Relaxed structures from a DFT study of these cases:
- TiBr4 adsorbed on a full inhibitor layer of butanethiol (bound by BuSH → C4H9S* + ½ H2; 5.6 per nm²) on bare TiN(100)
- the reaction [C4H9S]* + TiBr4 → Br* + [C4H9S]TiBr3 at a full inhibitor layer of butanethiol (bound by BuSH → C4H9S* + ½ H2; 5.6 per nm²) on bare TiN(100)
- TiBr4 adsorbed on a full inhibitor layer of butanethiol (bound by BuSH → C4H9S* + ½ H2; 5.6 per nm²), less one molecule per cell, on bare TiN(100)
- the reaction TiBr4 → TiBr3* + Br* at a full inhibitor layer of butanethiol (bound by BuSH → C4H9S* + ½ H2; 5.6 per nm²), less one molecule per cell, on bare TiN(100)
- the reaction [C4H9S]* + TiBr4 → Br* + [C4H9S]TiBr3 at a full inhibitor layer of butanethiol (bound by BuSH → C4H9S* + ½ H2; 5.6 per nm²), less one molecule per cell, on bare TiN(100)

They can include metastable forms and reference structures, such as a clean host or a free molecule. Learned potentials proposed many of the starting structures, and made any amorphous part.

A slab (Br4C36H81N80S9Ti81), relaxed in r2SCAN+rVV10 with the first 80 atoms held:
291
Lattice="13.3585 0 0 0 13.3585 0 0 0 32.5" pbc="T T F"
N 0 0 6
N 6.679 0 6
Ti 4.676 0.668 6
Ti 11.355 0.668 6
N 2.672 1.336 6
N 9.351 1.336 6
Ti 0.668 2.004 6
Ti 7.347 2.004 6
N 5.343 2.672 6
N 12.023 2.672 6
Ti 3.34 3.34 6
Ti 10.019 3.34 6
N 1.336 4.008 6
N 8.015 4.008 6
Ti 6.011 4.676 6
Ti 12.691 4.676 6
N 4.008 5.343 6
N 10.687 5.343 6
Ti 2.004 6.011 6
Ti 8.683 6.011 6
N 0 6.679 6
N 6.679 6.679 6
Ti 4.676 7.347 6
Ti 11.355 7.347 6
N 2.672 8.015 6
N 9.351 8.015 6
Ti 0.668 8.683 6
Ti 7.347 8.683 6
N 5.343 9.351 6
N 12.023 9.351 6
Ti 3.34 10.019 6
Ti 10.019 10.019 6
N 1.336 10.687 6
N 8.015 10.687 6
Ti 6.011 11.355 6
Ti 12.691 11.355 6
N 4.008 12.023 6
N 10.687 12.023 6
Ti 2.004 12.691 6
Ti 8.683 12.691 6
Ti 0 0 8.112
Ti 6.679 0 8.112
N 4.676 0.668 8.112
N 11.355 0.668 8.112
Ti 2.672 1.336 8.112
Ti 9.351 1.336 8.112
N 0.668 2.004 8.112
N 7.347 2.004 8.112
Ti 5.343 2.672 8.112
Ti 12.023 2.672 8.112
N 3.34 3.34 8.112
N 10.019 3.34 8.112
Ti 1.336 4.008 8.112
Ti 8.015 4.008 8.112
N 6.011 4.676 8.112
N 12.691 4.676 8.112
Ti 4.008 5.343 8.112
Ti 10.687 5.343 8.112
N 2.004 6.011 8.112
N 8.683 6.011 8.112
Ti 0 6.679 8.112
Ti 6.679 6.679 8.112
N 4.676 7.347 8.112
N 11.355 7.347 8.112
Ti 2.672 8.015 8.112
Ti 9.351 8.015 8.112
N 0.668 8.683 8.112
N 7.347 8.683 8.112
Ti 5.343 9.351 8.112
Ti 12.023 9.351 8.112
N 3.34 10.019 8.112
N 10.019 10.019 8.112
Ti 1.336 10.687 8.112
Ti 8.015 10.687 8.112
N 6.011 11.355 8.112
N 12.691 11.355 8.112
Ti 4.008 12.023 8.112
Ti 10.687 12.023 8.112
N 2.004 12.691 8.112
N 8.683 12.691 8.112
Ti 4.695 0.655 10.212
Ti 11.374 0.671 10.218
N 2.678 1.336 10.234
Ti 0.652 1.997 10.207
Ti 7.363 2.021 10.239
Ti 10.022 3.321 10.244
Ti 5.997 4.662 10.244
Ti 12.701 4.686 10.221
N 10.681 5.347 10.24
Ti 1.981 6.005 10.239
Ti 8.664 6.025 10.209
Ti 4.681 7.335 10.238
Ti 11.338 7.373 10.219
Ti 0.677 8.689 10.223
Ti 7.329 8.678 10.235
Ti 3.332 10 10.231
Ti 10.024 10.034 10.22
Ti 12.677 11.344 10.23
Ti 6.027 11.358 10.221
Ti 2.018 12.666 10.201
Ti 8.675 12.7 10.243
N 6.686 0.011 10.267
N 9.361 1.332 10.278
N 5.342 2.666 10.273
N 12.025 2.68 10.261
Ti 3.338 3.361 10.253
N 1.329 4.002 10.274
N 8.016 4.015 10.276
N 3.993 5.345 10.282
N 6.671 6.669 10.273
N 13.344 6.691 10.266
N 2.672 7.999 10.273
N 9.337 8.032 10.262
N 5.335 9.352 10.269
N 12.024 9.351 10.264
N 1.331 10.685 10.263
N 8.019 10.684 10.268
N 4.019 12.005 10.257
N 10.683 12.035 10.268
N 0.012 13.342 10.261
N 4.622 0.619 12.247
N 11.445 0.694 12.246
Ti 2.691 1.334 12.213
N 0.713 1.934 12.238
Ti 10.678 5.348 12.221
N 8.725 6.056 12.239
N 2.079 12.699 12.222
N 7.422 2.04 12.293
N 5.94 4.64 12.309
N 12.65 4.745 12.287
N 1.906 5.98 12.295
N 11.275 7.341 12.277
N 4.725 7.371 12.275
N 0.719 8.709 12.264
N 7.276 8.652 12.293
N 3.273 9.979 12.291
N 10.076 10.058 12.254
N 12.63 11.329 12.297
N 6.073 11.386 12.254
N 8.619 12.667 12.296
Ti 6.668 0.038 12.371
Ti 9.389 1.335 12.39
Ti 5.347 2.663 12.385
Ti 12.06 2.667 12.373
N 3.324 3.328 12.442
N 10.037 3.346 12.42
Ti 1.275 3.999 12.37
Ti 8.022 4.026 12.394
Ti 3.972 5.335 12.402
Ti 6.691 6.645 12.382
Ti 13.323 6.723 12.37
Ti 2.683 7.981 12.376
Ti 9.327 8.059 12.369
Ti 12.031 9.339 12.377
Ti 5.336 9.366 12.38
Ti 1.332 10.706 12.373
Ti 8.024 10.68 12.375
Ti 4.031 11.98 12.358
Ti 10.683 12.055 12.379
Ti 0.037 13.318 12.369
S 10.283 0.117 14.495
S 6.076 1.462 14.518
S 13.32 2.996 14.522
S 7.675 5.412 14.541
S 3.58 6.698 14.533
S 12.91 8.168 14.543
S 8.918 9.489 14.508
S 4.931 10.786 14.509
S 0.978 12.167 14.488
H 3.95 0.351 14.753
H 12.037 4.979 14.936
H 1.362 5.95 15.124
H 8.074 12.696 15.098
H 5.527 4.568 15.228
H 10.692 7.462 15.223
H 6.739 8.682 15.176
H 2.755 9.963 15.168
H 12.152 11.447 15.216
H 10.413 3.18 15.264
C 4.616 0.895 15.436
H 3.496 2.735 15.373
C 12.321 4.115 15.549
C 9.004 12.896 15.643
C 6.481 4.733 15.74
C 2.314 6.03 15.662
C 11.651 7.603 15.736
C 7.695 8.838 15.689
C 3.71 10.119 15.683
C 13.113 11.614 15.713
H 2.622 5.021 15.95
H 8.057 7.857 16.005
H 4.075 9.136 15.992
C 3.865 2.023 16.126
C 11.089 3.402 16.097
H 6.858 3.756 16.052
H 11.976 6.633 16.111
H 0.099 10.649 16.093
H 9.347 11.944 16.055
H 4.964 0.16 16.167
H 2.045 0.898 16.285
H 8.401 1.492 16.287
H 12.652 0.235 16.404
H 12.963 4.479 16.355
H 11.397 2.431 16.501
H 11.1 9.521 16.543
H 7.096 10.718 16.537
H 3.074 11.977 16.548
H 5.92 6.623 16.594
H 1.862 7.925 16.551
C 8.778 0.567 16.738
H 4.55 2.579 16.774
H 10.104 5.189 16.809
C 12.983 12.639 16.83
C 2.695 1.485 16.943
H 1.446 3.239 16.857
C 6.295 5.653 16.938
C 2.172 6.929 16.883
C 11.506 8.57 16.902
C 7.529 9.773 16.879
C 3.539 11.044 16.88
H 9.735 0.813 17.211
C 10.343 4.184 17.177
H 9.378 3.692 17.346
H 12.501 8.783 17.313
H 8.517 10.009 17.292
H 4.527 11.305 17.279
H 0.612 12.818 17.269
H 6.874 13.11 17.318
H 7.268 5.834 17.41
H 0.183 6.353 17.447
H 3.154 7.044 17.356
H 4.351 4.919 17.493
H 11.04 11.992 17.491
C 1.885 2.582 17.61
H 9.623 7.796 17.605
H 5.667 8.944 17.57
H 1.715 10.153 17.59
H 3.082 0.795 17.703
C 7.803 0.079 17.801
C 1.175 6.4 17.909
C 12.025 12.195 17.928
C 5.329 5.068 17.965
C 10.621 8.003 18.008
C 6.66 9.169 17.977
C 2.702 10.416 17.989
H 1.065 2.171 18.207
H 1.438 5.373 18.184
H 2.508 3.188 18.273
H 5.676 4.073 18.266
H 11.026 7.038 18.329
H 7.085 8.208 18.285
H 3.164 9.471 18.298
H 8.22 12.551 18.292
H 7.009 2.012 18.366
H 12.057 4.777 18.398
H 12.373 11.246 18.351
C 11.099 4.26 18.499
H 11.552 0.832 18.628
C 7.5 1.153 18.835
H 11.313 3.258 18.881
H 4.829 6.945 18.939
H 0.841 8.294 18.919
H 10.131 9.914 18.921
H 6.1 11.046 18.918
H 2.046 12.264 18.926
C 11.902 13.237 19.031
C 5.175 5.942 19.203
C 1.107 7.262 19.163
C 10.517 8.932 19.21
C 6.527 10.079 19.191
C 2.543 11.329 19.196
H 8.419 1.513 19.306
H 10.521 4.788 19.26
H 12.87 0.059 19.506
H 6.842 0.782 19.623
H 7.504 10.268 19.644
H 3.515 11.589 19.624
H 6.128 6.05 19.727
H 2.071 7.282 19.677
H 11.497 9.088 19.667
H 11.202 12.924 19.809
H 4.455 5.512 19.903
H 0.363 6.881 19.866
H 9.853 8.523 19.975
H 5.886 9.633 19.955
H 1.951 10.855 19.982
Br 4.279 2.196 20.54
Br 0.913 3.939 21.048
Ti 2.389 2.344 21.919
Br 1.337 0.26 21.994
Br 3.045 2.976 24.063

A slab (C36H81N80S9Ti80), relaxed in r2SCAN+rVV10 with the first 80 atoms held:
286
Lattice="13.3585 0 0 0 13.3585 0 0 0 27.5" pbc="T T F"
N 0 0 6
N 6.679 0 6
Ti 4.676 0.668 6
Ti 11.355 0.668 6
N 2.672 1.336 6
N 9.351 1.336 6
Ti 0.668 2.004 6
Ti 7.347 2.004 6
N 5.343 2.672 6
N 12.023 2.672 6
Ti 3.34 3.34 6
Ti 10.019 3.34 6
N 1.336 4.008 6
N 8.015 4.008 6
Ti 6.011 4.676 6
Ti 12.691 4.676 6
N 4.008 5.343 6
N 10.687 5.343 6
Ti 2.004 6.011 6
Ti 8.683 6.011 6
N 0 6.679 6
N 6.679 6.679 6
Ti 4.676 7.347 6
Ti 11.355 7.347 6
N 2.672 8.015 6
N 9.351 8.015 6
Ti 0.668 8.683 6
Ti 7.347 8.683 6
N 5.343 9.351 6
N 12.023 9.351 6
Ti 3.34 10.019 6
Ti 10.019 10.019 6
N 1.336 10.687 6
N 8.015 10.687 6
Ti 6.011 11.355 6
Ti 12.691 11.355 6
N 4.008 12.023 6
N 10.687 12.023 6
Ti 2.004 12.691 6
Ti 8.683 12.691 6
Ti 0 0 8.112
Ti 6.679 0 8.112
N 4.676 0.668 8.112
N 11.355 0.668 8.112
Ti 2.672 1.336 8.112
Ti 9.351 1.336 8.112
N 0.668 2.004 8.112
N 7.347 2.004 8.112
Ti 5.343 2.672 8.112
Ti 12.023 2.672 8.112
N 3.34 3.34 8.112
N 10.019 3.34 8.112
Ti 1.336 4.008 8.112
Ti 8.015 4.008 8.112
N 6.011 4.676 8.112
N 12.691 4.676 8.112
Ti 4.008 5.343 8.112
Ti 10.687 5.343 8.112
N 2.004 6.011 8.112
N 8.683 6.011 8.112
Ti 0 6.679 8.112
Ti 6.679 6.679 8.112
N 4.676 7.347 8.112
N 11.355 7.347 8.112
Ti 2.672 8.015 8.112
Ti 9.351 8.015 8.112
N 0.668 8.683 8.112
N 7.347 8.683 8.112
Ti 5.343 9.351 8.112
Ti 12.023 9.351 8.112
N 3.34 10.019 8.112
N 10.019 10.019 8.112
Ti 1.336 10.687 8.112
Ti 8.015 10.687 8.112
N 6.011 11.355 8.112
N 12.691 11.355 8.112
Ti 4.008 12.023 8.112
Ti 10.687 12.023 8.112
N 2.004 12.691 8.112
N 8.683 12.691 8.112
Ti 4.689 0.655 10.219
Ti 11.373 0.677 10.224
N 2.669 1.338 10.24
Ti 0.633 1.997 10.221
Ti 7.359 2.02 10.237
Ti 10.035 3.313 10.248
Ti 3.352 3.353 10.247
N 1.335 4.003 10.249
Ti 5.998 4.66 10.241
Ti 12.688 4.674 10.219
N 10.682 5.343 10.24
Ti 1.987 6.019 10.226
Ti 8.671 6.019 10.208
Ti 4.686 7.337 10.229
Ti 11.342 7.367 10.222
Ti 0.675 8.694 10.221
Ti 7.331 8.677 10.233
Ti 3.329 10.002 10.231
Ti 10.026 10.029 10.22
Ti 6.024 11.357 10.223
Ti 12.676 11.352 10.236
Ti 2.014 12.672 10.209
Ti 8.675 12.696 10.244
N 6.683 0.01 10.266
N 9.359 1.328 10.277
N 5.344 2.663 10.275
N 12.022 2.677 10.253
N 8.02 4.011 10.274
N 3.998 5.345 10.276
N 6.676 6.666 10.27
N 13.345 6.688 10.266
N 2.675 8.003 10.265
N 9.34 8.029 10.26
N 5.336 9.354 10.266
N 12.026 9.351 10.263
N 1.329 10.69 10.266
N 8.018 10.682 10.268
N 4.015 12.006 10.262
N 10.682 12.035 10.271
N 0.01 13.347 10.273
N 11.427 0.686 12.243
Ti 2.678 1.337 12.221
Ti 10.683 5.342 12.224
N 8.728 6.052 12.232
N 2.07 12.706 12.236
N 4.613 0.621 12.259
N 0.693 1.987 12.343
N 7.418 2.038 12.286
Ti 1.315 4.012 12.255
N 5.946 4.639 12.311
N 12.68 4.72 12.314
N 1.919 5.984 12.282
N 11.281 7.33 12.28
N 4.733 7.368 12.258
N 7.278 8.648 12.29
N 0.723 8.705 12.251
N 3.271 9.981 12.284
N 10.075 10.055 12.254
N 12.627 11.329 12.302
N 6.067 11.383 12.266
N 8.612 12.661 12.291
Ti 6.666 0.032 12.372
Ti 9.383 1.324 12.386
Ti 5.342 2.659 12.383
N 3.33 3.333 12.432
N 10.028 3.342 12.406
Ti 8.024 4.021 12.392
Ti 3.987 5.341 12.381
Ti 6.696 6.641 12.368
Ti 13.329 6.71 12.359
Ti 2.681 7.979 12.369
Ti 9.333 8.053 12.367
Ti 12.037 9.333 12.376
Ti 5.336 9.362 12.376
Ti 1.329 10.716 12.376
Ti 8.019 10.674 12.371
Ti 4.03 11.98 12.362
Ti 10.677 12.045 12.387
Ti 0.024 13.331 12.385
Ti 12.065 2.673 12.475
S 10.233 0.07 14.512
S 6.15 1.419 14.514
S 7.737 5.384 14.531
S 3.593 6.761 14.496
S 12.933 8.189 14.513
S 8.926 9.454 14.504
S 4.899 10.715 14.526
S 0.946 12.15 14.515
S 12.521 2.767 14.808
H 3.897 0.657 15.026
H 2.714 9.831 15.057
H 12.117 11.352 15.147
H 8.023 12.619 15.091
H 10.161 2.935 15.201
H 10.907 4.533 15.215
H 1.664 5.485 15.23
H 6.794 8.539 15.189
H 5.672 4.466 15.374
H 11.012 6.967 15.383
C 4.834 0.76 15.589
C 11.025 3.498 15.564
C 3.649 9.964 15.614
C 8.961 12.78 15.634
C 2.339 6.21 15.697
C 7.743 8.75 15.695
C 13.064 11.502 15.677
C 6.664 4.641 15.802
C 11.677 7.752 15.761
H 11.063 8.645 15.902
H 4.017 8.966 15.865
H 5.136 13.107 15.872
H 7.089 3.663 16.038
H 1.741 7.087 15.959
H 8.162 7.792 16.014
H 0.057 10.516 15.993
H 9.309 11.802 15.974
H 8.346 1.312 16.428
H 12.465 0.02 16.533
H 4.216 2.592 16.541
H 7.107 10.619 16.541
H 3.661 4.797 16.604
H 2.933 11.726 16.617
C 8.759 0.37 16.805
C 4.65 1.627 16.826
H 0.582 4.239 16.837
H 5.946 6.379 16.841
C 3.045 5.645 16.919
C 7.532 9.671 16.887
C 3.41 10.774 16.876
C 12.875 12.421 16.873
C 6.583 5.513 17.047
H 12.839 6.39 16.968
C 11.066 3.462 17.084
C 12.33 7.355 17.076
H 9.734 0.605 17.249
H 5.635 1.85 17.249
H 1.872 3.171 17.336
H 9.431 4.835 17.301
H 7.577 5.912 17.278
H 3.737 6.406 17.294
H 13.11 8.088 17.319
H 8.506 9.904 17.337
H 4.373 11.015 17.34
H 0.494 12.639 17.32
H 11.343 2.454 17.412
H 8.96 3.155 17.372
H 1.589 9.758 17.406
H 6.854 12.958 17.441
H 2.776 0.804 17.509
H 11.849 4.131 17.453
H 5.648 8.832 17.495
H 10.986 11.584 17.475
C 9.73 3.86 17.7
C 1.254 4.012 17.665
C 3.792 0.955 17.893
C 6.624 9.052 17.944
C 2.546 10.012 17.877
C 11.964 11.795 17.924
C 7.841 13.154 17.876
H 5.112 4.283 18.04
C 2.114 5.206 18.044
H 10.569 6.543 18.016
H 3.03 9.055 18.112
H 4.193 13.313 18.087
C 11.333 7.3 18.227
H 12.376 10.824 18.228
H 8.228 12.182 18.198
C 6.074 4.747 18.265
H 1.482 6.05 18.342
H 7.039 8.089 18.254
H 10.806 8.259 18.287
H 0.644 3.665 18.502
H 6.763 3.92 18.471
H 7.341 1.698 18.798
H 11.386 0.301 18.866
H 2.726 4.964 18.921
H 6.024 10.913 18.896
H 1.807 11.746 18.948
H 3.347 2.741 19.05
C 7.708 0.71 19.086
C 11.792 12.685 19.148
C 3.755 1.74 19.197
C 9.779 3.901 19.22
C 6.443 9.94 19.168
C 2.305 10.796 19.159
H 5.237 6.444 19.327
C 5.941 5.625 19.501
H 12.537 6.046 19.526
H 8.676 0.851 19.573
H 4.761 1.851 19.61
H 10.065 2.927 19.625
H 10.512 4.63 19.571
C 12.012 7.004 19.558
H 12.752 12.862 19.64
H 8.811 4.167 19.651
H 7.4 10.124 19.663
H 3.249 11.024 19.66
H 7.017 0.299 19.826
H 6.901 6.072 19.774
H 12.75 7.775 19.794
H 3.138 1.238 19.946
H 5.773 9.48 19.898
H 1.68 10.239 19.861
H 11.116 12.24 19.881
H 5.583 5.053 20.36
H 11.294 6.965 20.379

A slab (Br4C36H81N80S9Ti81), relaxed in r2SCAN+rVV10 with the first 80 atoms held:
291
Lattice="13.3585 0 0 0 13.3585 0 0 0 32.5" pbc="T T F"
N 0 0 6
N 6.679 0 6
Ti 4.676 0.668 6
Ti 11.355 0.668 6
N 2.672 1.336 6
N 9.351 1.336 6
Ti 0.668 2.004 6
Ti 7.347 2.004 6
N 5.343 2.672 6
N 12.023 2.672 6
Ti 3.34 3.34 6
Ti 10.019 3.34 6
N 1.336 4.008 6
N 8.015 4.008 6
Ti 6.011 4.676 6
Ti 12.691 4.676 6
N 4.008 5.343 6
N 10.687 5.343 6
Ti 2.004 6.011 6
Ti 8.683 6.011 6
N 0 6.679 6
N 6.679 6.679 6
Ti 4.676 7.347 6
Ti 11.355 7.347 6
N 2.672 8.015 6
N 9.351 8.015 6
Ti 0.668 8.683 6
Ti 7.347 8.683 6
N 5.343 9.351 6
N 12.023 9.351 6
Ti 3.34 10.019 6
Ti 10.019 10.019 6
N 1.336 10.687 6
N 8.015 10.687 6
Ti 6.011 11.355 6
Ti 12.691 11.355 6
N 4.008 12.023 6
N 10.687 12.023 6
Ti 2.004 12.691 6
Ti 8.683 12.691 6
Ti 0 0 8.112
Ti 6.679 0 8.112
N 4.676 0.668 8.112
N 11.355 0.668 8.112
Ti 2.672 1.336 8.112
Ti 9.351 1.336 8.112
N 0.668 2.004 8.112
N 7.347 2.004 8.112
Ti 5.343 2.672 8.112
Ti 12.023 2.672 8.112
N 3.34 3.34 8.112
N 10.019 3.34 8.112
Ti 1.336 4.008 8.112
Ti 8.015 4.008 8.112
N 6.011 4.676 8.112
N 12.691 4.676 8.112
Ti 4.008 5.343 8.112
Ti 10.687 5.343 8.112
N 2.004 6.011 8.112
N 8.683 6.011 8.112
Ti 0 6.679 8.112
Ti 6.679 6.679 8.112
N 4.676 7.347 8.112
N 11.355 7.347 8.112
Ti 2.672 8.015 8.112
Ti 9.351 8.015 8.112
N 0.668 8.683 8.112
N 7.347 8.683 8.112
Ti 5.343 9.351 8.112
Ti 12.023 9.351 8.112
N 3.34 10.019 8.112
N 10.019 10.019 8.112
Ti 1.336 10.687 8.112
Ti 8.015 10.687 8.112
N 6.011 11.355 8.112
N 12.691 11.355 8.112
Ti 4.008 12.023 8.112
Ti 10.687 12.023 8.112
N 2.004 12.691 8.112
N 8.683 12.691 8.112
Ti 4.68 0.647 10.215
Ti 11.375 0.676 10.233
Ti 7.366 2 10.218
Ti 3.311 3.322 10.216
Ti 6.009 4.673 10.231
Ti 12.678 4.655 10.224
Ti 1.988 6.013 10.214
Ti 8.698 6.015 10.224
Ti 4.671 7.359 10.213
Ti 11.338 7.358 10.214
N 2.668 8.01 10.244
Ti 0.669 8.685 10.204
Ti 7.325 8.67 10.241
Ti 3.341 10.003 10.219
Ti 10.04 10.027 10.222
N 1.333 10.692 10.248
Ti 6.028 11.363 10.22
Ti 12.673 11.372 10.229
Ti 2.011 12.713 10.221
Ti 8.68 12.689 10.238
N 0.009 0.004 10.273
N 6.685 0.002 10.256
N 2.665 1.338 10.257
N 9.359 1.333 10.29
N 5.343 2.665 10.26
N 12.024 2.67 10.271
Ti 10.025 3.339 10.272
N 1.323 4 10.26
N 8.017 4.014 10.275
N 3.999 5.341 10.253
N 10.689 5.344 10.266
N 6.678 6.668 10.265
N 13.345 6.682 10.259
N 9.338 8.031 10.269
N 5.338 9.356 10.271
N 12.028 9.357 10.25
N 8.019 10.674 10.267
N 4.01 12.008 10.263
N 10.683 12.033 10.267
Ti 0.655 2 10.437
N 11.384 0.672 12.247
N 1.969 6.028 12.243
N 8.729 6.056 12.247
N 11.332 7.382 12.241
Ti 1.339 10.671 12.244
N 6.072 11.376 12.25
N 4.685 0.627 12.253
N 7.376 2.037 12.271
Ti 5.352 2.656 12.283
N 3.351 3.36 12.288
N 5.925 4.634 12.263
N 12.685 4.698 12.289
Ti 3.983 5.353 12.272
Ti 13.34 6.717 12.283
N 4.703 7.342 12.275
N 7.251 8.633 12.274
N 0.708 8.681 12.255
N 3.275 9.978 12.259
N 10.081 10.054 12.266
N 12.673 11.343 12.32
N 2.051 12.668 12.295
N 8.616 12.655 12.282
Ti 2.71 1.326 12.37
Ti 9.331 1.283 12.384
N 9.978 3.358 12.382
Ti 1.335 4.045 12.376
Ti 8.017 4.033 12.39
Ti 10.7 5.383 12.431
Ti 6.674 6.649 12.373
Ti 2.671 7.986 12.436
Ti 9.344 8.042 12.381
Ti 5.301 9.363 12.385
Ti 12.039 9.361 12.441
Ti 8.014 10.671 12.361
Ti 4.029 12.007 12.366
Ti 10.685 12.029 12.405
Ti 0.025 13.313 12.433
Ti 6.675 0.025 12.46
Ti 11.996 2.673 12.454
N 0.681 2.002 12.59
S 7.504 5.394 14.487
S 8.833 9.402 14.464
S 4.875 10.905 14.482
S 12.867 8.812 14.647
S 10.308 13.195 14.553
S 6.714 1.129 14.692
S 3.446 7.348 14.66
Br 3.242 1.473 14.84
Ti 0.713 1.978 14.778
S 11.876 2.61 14.827
S 0.58 12.911 14.845
Br 1.499 4.434 14.877
Br 10.963 5.835 14.861
H 6.703 8.434 15.135
H 5.265 4.692 15.154
H 2.659 10.278 15.222
H 9.83 3.589 15.407
H 8.321 12.159 15.441
C 6.258 4.701 15.619
C 7.634 8.705 15.647
H 11.961 11.822 15.629
H 10.787 8.312 15.718
C 3.632 10.405 15.711
H 6.548 3.663 15.805
C 9.31 12.382 15.844
H 5.033 13.21 15.808
H 9.941 1.907 15.947
C 10.455 2.864 15.932
H 1.405 6.809 15.855
H 8.084 7.783 16.024
C 11.686 8.833 16.033
H 0.095 10.964 16.027
H 9.79 11.42 16.037
C 12.961 11.939 16.044
C 6.016 0.199 16.105
C 2.284 7.411 16.076
H 3.955 9.42 16.05
H 1.94 8.441 16.18
H 11.406 9.87 16.229
H 6.634 12.665 16.201
H 6.853 10.568 16.31
H 3.081 12.3 16.586
H 5.728 6.453 16.748
C 7.381 9.72 16.753
H 8.629 0.743 16.94
C 6.251 5.506 16.914
C 3.533 11.352 16.896
H 3.45 5.964 17.13
H 12.607 7.182 17.056
H 8.344 10.094 17.107
C 9.243 13.215 17.12
H 7.281 5.762 17.183
Br 0.917 2.17 17.302
H 4.349 2.379 17.259
C 10.811 3.347 17.322
H 11.521 4.177 17.266
C 3.004 6.942 17.328
C 12.251 8.192 17.284
H 4.54 11.58 17.263
H 12.413 0.124 17.421
H 10.248 0.218 17.364
H 9.094 4.618 17.444
C 12.944 12.529 17.434
C 5.944 0.926 17.454
H 6.707 1.711 17.513
H 3.837 7.627 17.522
H 3.803 0.764 17.599
H 5.788 8.539 17.616
H 13.122 8.757 17.635
H 0.62 5.485 17.722
H 1.696 10.574 17.715
H 0.603 12.771 17.745
C 4.583 1.489 17.846
H 4.609 4.423 17.795
H 11.305 2.551 17.886
H 8.803 2.988 18.027
C 9.537 3.804 18.029
C 6.6 9.191 17.956
C 2.73 10.741 18.04
C 5.625 4.73 18.062
H 10.422 7.402 18.072
H 11.293 11.345 18.137
H 7.689 12.101 18.133
H 6.218 0.193 18.22
H 6.191 3.803 18.193
H 3.138 9.752 18.278
C 8.696 12.475 18.34
C 11.183 8.132 18.372
H 10.667 9.099 18.424
H 1.941 4.682 18.544
H 7.973 7.593 18.509
H 6.118 10.036 18.46
H 12.859 10.654 18.495
H 9.307 11.588 18.539
C 12.308 11.599 18.456
C 1.29 5.558 18.583
C 2.112 6.839 18.567
H 1.463 7.719 18.633
C 7.486 8.462 18.958
H 2.373 12.617 19.083
C 4.5 1.799 19.334
H 5.091 6.459 19.256
H 8.274 9.129 19.32
C 2.757 11.614 19.287
H 8.034 0.878 19.426
C 5.603 5.501 19.372
C 9.797 4.265 19.455
H 10.51 5.092 19.471
H 0.682 5.476 19.486
H 2.747 6.863 19.458
C 8.676 0.007 19.576
H 3.547 2.27 19.583
H 5.302 2.467 19.656
H 6.617 5.711 19.719
H 12.259 6.821 19.722
C 11.738 7.78 19.744
H 3.782 11.726 19.653
H 9.677 0.374 19.808
H 6.918 8.114 19.821
C 12.279 12.23 19.842
H 11.785 13.204 19.814
H 4.585 0.882 19.923
H 8.878 4.604 19.94
H 10.215 3.456 20.06
H 12.455 8.536 20.078
H 2.162 11.18 20.093
H 5.088 4.94 20.154
H 13.293 12.395 20.212
H 10.946 7.715 20.492
H 8.308 12.827 20.451
H 11.752 11.602 20.563
